HSE06 + SOC run on Mg2TiGeN4 (space group Pmn21), holes finished: Seebeck coefficient at 300 K and a carrier concentration of 1e+18 cm⁻³ = 612 μV/K, Seebeck coefficient at 300 K and a carrier concentration of 1e+19 cm⁻³ = 414 μV/K, Seebeck coefficient at 300 K and a carrier concentration of 1e+20 cm⁻³ = 226 μV/K, Seebeck coefficient at 300 K and a carrier concentration of 1e+21 cm⁻³ = 92 μV/K
r²SCAN+U run on rhombohedral Cr1 Mo1 O3 (space group R3̄, No. 148), temp. 300 K finished: lattice thermal conductivity κL = 34 W/mK, lattice thermal conductivity κl in the absence of isotopic disorder = 36 W/mK, lattice thermal conductivity at a grain size of 100 nm = 14 W/mK, lattice thermal diffusivity (D_lat) = 12 mm²/s, ρc_v = 2.82 MJ/(m³ K), specific-heat-weighted anharmonic phonon linewidth in percent of frequency = 0.63
r²SCAN+rVV10 and r²SCAN run on tetragonal Ag1 Ga1 Se4 Sn1 (space group I4̄, No. 82) finished: 16 component of the elastic stiffness tensor in Voigt notation = -0.4 GPa
DFT-r2SCAN run on tetragonal Be2 K2 Na4 O5 (space group P4₂/mnm, No. 136) finished: average phonon frequency of the K atoms = 142 cm^-1, average phonon frequency of the Na atoms = 214 cm^-1, average phonon frequency of the Be atoms = 712 cm^-1, average phonon frequency of the O atoms = 380 cm^-1
DFT-r2SCAN run on rhombohedral ordered MgSe₀.₅S₀.₅ (space group R3̄m, No. 166) finished: highest LO frequency of the IR-active modes = 367 cm^-1
r²SCAN+U and HSE06 run on trigonal F6 Ga1 In1 Ni1 (space group P312, No. 149) finished: static εr = 12
DFT-r2SCAN run on cubic Cs2 H6 Pt1 (space group Fm3̄m, No. 225) finished: static εr = 5
DFT-r2SCAN run on trigonal La1 O6 Sc1 Te1 (space group P3̄1c, No. 163) finished: ΔEf = -2.7 eV per atom
r²SCAN+rVV10 run on orthorhombic Cs1 Nd1 Te3 Zn1 (space group Cmcm, No. 63) finished: phonon free energy at 50 K = 15 meV per atom, phonon free energy at 100 K = 7 meV per atom, phonon free energy at 200 K = -26 meV per atom, phonon free energy at 298 K = -70 meV per atom, phonon free energy at 600 K = -251 meV per atom, phonon free energy at 1000 K = -551 meV per atom
DFT-r2SCAN run on orthorhombic lithium zinc silicate (space group Pmn2₁, No. 31) finished: static εr = 6
DFT-r2SCAN run on cubic ordered Mg₀.₅Zn₀.₅Ag (space group Fm3̄m, No. 225) finished: temperature coefficient of resistance (TCR) at 300 K = 0.35 % per K, volume resistivity at 77 K = 0.97 μΩ·cm, ρ_wire (8 nm, 300 K, best of three axes) = 15 μΩ·cm, current-weighted electron mean free path at 300 K = 19 nm, Drude relaxation time at 300 K = 13 fs, Wiedemann–Franz electronic thermal conductivity at 300 K = 150 W/mK
HSE06 + SOC run on monoclinic Al3 Mo1 (space group C2/m, No. 12) finished: intrinsic carrier concentration at 300 K = 1.7e+18 cm⁻³, intrinsic carrier concentration at 600 K = 1.5e+19 cm⁻³, intrinsic carrier concentration at 900 K = 4.3e+19 cm⁻³
DFT-r2SCAN run on monoclinic Li4 N6 Si2 Sr3 (space group C2/m, No. 12) finished: hull distance = 0.0 meV per atom, energy of cohesion = 4.39 eV per atom, ρ = 3.91 g/cm3
DFT-HSE06 run on LaBi (space group Fm-3m), Bi 4f7/2 core level (remark: The crystal has few states at the Fermi level, so the lifted electron may raise that level in the supercell, and the energy with it. In r2SCAN such crystals' lines lay up to 0.8 eV above those with the electron taken out) finished: Fermi-level-referenced binding energy (BE) = 154.82 eV
r²SCAN+U run on hexagonal Mn1 O3 Sc1 (space group P6₃cm, No. 185) finished: average second-order on-site IFC of Mn atoms = 308 N/m, average second-order on-site IFC of Sc atoms = 215 N/m, average second-order on-site IFC of O atoms = 209 N/m
DFT-r2SCAN run on Cu2MnSbS4 (space group I-42m) (remark: has imaginary modes) finished: largest imaginary phonon frequency = -25 cm^-1
DFT-r2SCAN run on LiSbF6 (space group R-3) finished: u_rms,∥c(Li, 298 K) = 0.134 Å, rms vibrational amplitude of lithium in a direction perpendicular to c at 298 K = 0.139 Å, u_rms,∥c(Sb, 298 K) = 0.094 Å, rms vibrational amplitude of antimony in a direction perpendicular to c at 298 K = 0.100 Å, u_rms,∥c(F, 298 K) = 0.133 Å, rms vibrational amplitude of fluorine in a direction perpendicular to c at 298 K = 0.134 Å
r²SCAN and r²SCAN+rVV10 run on Ba(OH)Br·2H2O (space group P4/nmm) finished: highest LO frequency of the IR-active modes = 3839 cm^-1
HSE06 + SOC run on orthorhombic Au2 Ca1 Se4 Sn1 (space group I222, No. 23), electrons in the conduction band finished: maximum PF/τ at 300 K = 6.5 ×10¹⁰ W/(m K² s), maximum PF/τ at 600 K = 13 ×10¹⁰ W/(m K² s), maximum PF/τ at 900 K = 20 ×10¹⁰ W/(m K² s)
HSE06 + SOC run on Sr5Te4Se (space group I4/mmm), holes finished: maximum PF/τ at 300 K = 4.0 ×10¹⁰ W/(m K² s), maximum PF/τ at 600 K = 10 ×10¹⁰ W/(m K² s), maximum PF/τ at 900 K = 17 ×10¹⁰ W/(m K² s)
DFT-r2SCAN run on trigonal Ba1 O8 V2 Zr1 (space group P3̄m1, No. 164) (remark: has imaginary modes) finished: largest imaginary phonon frequency = -40 cm^-1, phonon cutoff frequency = 1006 cm^-1, highest zone-centre LO frequency = 988 cm^-1
r²SCAN and r²SCAN+rVV10 run on tetragonal germanium ditelluride (space group I4̄2d, No. 122) (remark: signs depend on the cell's orientation) finished: electronic part of the linear electro-optic coefficient r41 = -9.12 pm/V, electronic part of the linear electro-optic coefficient r63 = -9.89 pm/V
r²SCAN+rVV10 run on CsLiCl2 (space group P4/nmm) finished: square root of the per-axis mean-square displacement (MSD) of Cs at 0 K = 0.050 Å, square root of the per-axis mean-square displacement (MSD) of Li at 0 K = 0.101 Å, square root of the per-axis mean-square displacement (MSD) of Cl at 0 K = 0.066 Å
DFT-r2SCAN run on monoclinic Ca1 Ga4 O7 (space group C2/c, No. 15), temp. 600 K finished: third-order force as a percentage of the second-order force for classical thermal displacements = 23, percentage share of four-phonon interactions in the scattering of heat-conducting phonons = 16, percentage of lattice thermal conductivity from wave-like tunnelling = 19
DFT-r2SCAN run on 1:2 ordered perovskite barium magnesium tantalate finished: Fröhlich α (electrons) = 2.58, binding energy of the electron polaron = 185 meV, polaron effective mass m*p (electron) = 1.4 m0, Fröhlich polaron coupling constant for holes = 3.89, binding energy of the hole polaron = 285 meV, hole effective mass including the polaron correction = 5.0 m0
DFT-r2SCAN run on trigonal Ca1 P2 Zn2 (space group P3̄m1, No. 164), temp. 600 K finished: ω at 50% κph accumulation = 64 cm^-1, ω at 90% κph accumulation = 122 cm^-1
DFT-r2SCAN run on triclinic Cl6 Gd3 N1 (space group P1̄, No. 2), temp. 300 K finished: phonon frequency below which 50% of the heat is carried for a grain size of 100 nm = 31 cm^-1, phonon frequency below which 90% of the heat is carried for a grain size of 100 nm = 239 cm^-1
DFT-r2SCAN run on CuZr2S4 (space group Fd-3m) finished: plasma energy ħω_p = 3.2 eV, rms Fermi velocity = 0.45 ×10⁶ m/s, Allen–Dynes logarithmically averaged phonon energy = 18 meV, root-mean-square phonon energy ħω_2 weighted by electron–phonon coupling = 23 meV, λ⟨ω²⟩ = 260 meV², median phonon energy weighted by α²F(ω)/ω = 18 meV
DFT-r2SCAN run on monoclinic Ga1 K1 O8 Se2 (space group C2/m, No. 12) finished: average second-order on-site IFC of K atoms = 31 N/m, average second-order on-site IFC of Ga atoms = 261 N/m, average second-order on-site IFC of Se atoms = 948 N/m, average second-order on-site IFC of O atoms = 277 N/m
DFT-r2SCAN run on monoclinic barium hexahydroxocuprate(II) (space group P2₁/c, No. 14) finished: phonon cutoff frequency = 3719 cm^-1, highest zone-centre LO frequency = 3719 cm^-1, phonon band centre = 831 cm^-1, Debye temperature θD from the average phonon frequency = 1595 K, maximum phonon gap width Δω_max = 2334 cm^-1, ZPVE = 154.6 meV per atom
r²SCAN+rVV10 and r²SCAN run on orthorhombic fluorosulfonic acid (space group P2₁2₁2₁, No. 19) finished: 11 component of the elastic stiffness tensor in Voigt notation = 24.6 GPa, 12 component of the elastic stiffness tensor in Voigt notation = 5.9 GPa, 13 component of the elastic stiffness tensor in Voigt notation = 4.6 GPa, 22 component of the elastic stiffness tensor in Voigt notation = 16.7 GPa, 23 component of the elastic stiffness tensor in Voigt notation = 9.2 GPa, 33 component of the elastic stiffness tensor in Voigt notation = 59.6 GPa
r²SCAN+rVV10 run on wurtzite indium(III) antimonide finished: average second-order on-site IFC of In atoms = 111 N/m, average second-order on-site IFC of Sb atoms = 130 N/m